DFT results

Formula & System & Theory & Remark & Binding energy E$_b$ of the nitrogen 1s level with respect to the vacuum level of the surface without adsorbates (calibrated to one measured line) [eV] & Binding energy offset of the nitrogen 1s photoemission peak from the substrate's own peak [eV] & Initial-state component of the N 1s binding energy shift with respect to the substrate line [eV] & Screening component of the substrate-referenced nitrogen 1s binding-energy shift [eV] \\
\hline
NH$_2$/NH-terminated β-Si$_3$N$_4$(0001) with 6.0 NH$_2$ nm⁻² and 6.0 NH nm⁻² & surface N atom (bonded to H and Si, and to Ta of the adsorbate; accepting an H bond from N, donating an H bond to N; level with the adsorbate-free surface's top heavy atom) beside the adsorbed product of the step N-Ta(NtBu)(NEt2)2* + NH3 → N-Ta(NtBu)(NH2)(NEt2)* + HNEt2 (earlier: Ta(NtBu)(NEt2)3 binds at N-H and loses NEt2 as HNEt2), coverage 0.67 per nm² & r²SCAN ΔSCF on r²SCAN+rVV10 geometries & its lab check passed, but had no case like this; the product may have lower forms & 400.78 & 0.36 & 0.40 & -0.04 \\